Within MEAM (force field), the (101) surface of PtCu6 in I4/mmm (8.0 Å film) is found to have a surface energy of 1.53 J/m².